First-principles data

DFT (LDA) gives substitutional indium on the silicon site (site 3 of 3) in ordered Sn₀.₅GeSi₁.₅N₄ (space group Pm) (doped with 11.1% indium) (remark: doubtful: the moment doesn't fit the electron count, so bands are partly filled on this k-mesh) a total magnetic moment per cell of 0.514 Bohr magnetons and a largest atomic spin magnetic moment of 0.137 Bohr magnetons.
DFT-PBEsol gives neutral fluorine at an interstitial site in ordered Cd₀.₅Zn₀.₅O (space group P3m1) (36-atom simulation cell) (remark: doubtful) a total magnetic moment per cell of 0.391 Bohr magnetons and a largest atomic spin magnetic moment of 0.017 Bohr magnetons.
DFT (LDA) gives the neutral zinc vacancy (site 2 of 2) in MgZn₂S₃ (space group P3m1) (24-atom supercell under +1% (0001) biaxial strain ({111} of the parent cubic lattice)) (remark: doubtful) a total magnetic moment per cell of 0.455 Bohr magnetons and a largest atomic spin magnetic moment of 0.076 Bohr magnetons.
DFT (r2SCAN) gives Pb substituting for Ga in Sc2InGaO6 (space group R3) (1 in 4) a total magnetic moment per cell of 0.999 Bohr magnetons and a largest atomic spin magnetic moment of 0.243 Bohr magnetons.
DFT-PBEsol gives GeSn₃PO₇ (space group Pmm2) (dopants far apart) (remark: doubtful: the moment doesn't fit the electron count, so bands are partly filled on this k-mesh) a total magnetic moment per cell of 1.881 Bohr magnetons and a largest atomic spin magnetic moment of 0.291 Bohr magnetons.
DFT-PBE predicts that substitutional gold on the magnesium site in MgLu₂S₄ (space group I4₁/amd) (1 in every 4 substituted) (remark: doubtful) has a total magnetic moment per cell of 0.000 Bohr magnetons and a largest atomic spin magnetic moment of 0.000 Bohr magnetons.
DFT-PBE predicts that substitutional carbon on the nitrogen site (site 4 of 4) in ordered MgSn₀.₅Ge₀.₅N₂ (space group Pc) (doped with 12.5% carbon) has a total magnetic moment per cell of 1 Bohr magnetons and a largest atomic spin magnetic moment of 0.341 Bohr magnetons.
vdW-DF-C09 gives substitutional nitrogen on the oxygen site (4-fold site) in Ba₂ZrPbO₆ (space group I4/m) (doped with 8.33% nitrogen) a total magnetic moment per cell of 1 Bohr magnetons and a largest atomic spin magnetic moment of 0.708 Bohr magnetons.